DFT results

DD-r2SCANH predicts that O (Cmcm) has a theoretical band gap of 2.35 eV. DFT (r2SCAN) predicts that monoclinic Cs4SeS5 (No. 8) has a mean distance from the Cs site to its first shell of neighbours of 3.826 Å. DFT (PBEsol) predicts that TiMoSSe3 (P3m1) has a theoretical band gap of 0.00 eV. r2SCAN+D3(BJ)-ATM predicts that CaZnMg2O4 (Pmm2) has a mean electronic relative permittivity of 3.654 and a long-wavelength refractive index (mean over directions) of 1.911. DFT (PBEsol) gives tetragonal YZr3 intermetallic (No. 123) (remark: doubtful) a resistivity from phonons at 300 K (in the basal plane) of 79.69 μΩ cm, a resistivity from phonons at 300 K (along c) of 76.50 μΩ cm, an electron-phonon coupling constant λ of 1.294 and an electrons' mean free path at 300 K of 1.479 nm. rev-vdW-DF2 gives hexagonal Zr6PtBi2 intermetallic (No. 189) a density of states within about 0.4 eV of the Fermi level of 0.782 states/eV per atom. DFT (r2SCAN) gives black orthorhombic CsPbI3 (-0.8% uniaxial deformation along [100]) a lowest optical phonon at the zone centre (negative if imaginary) of 16.72 cm⁻¹. DFT (PBEsol) predicts that tetragonal Ta4WV intermetallic (No. 123) (remark: without LO-TO splitting) has a highest zone-center phonon frequency of 218 cm⁻¹.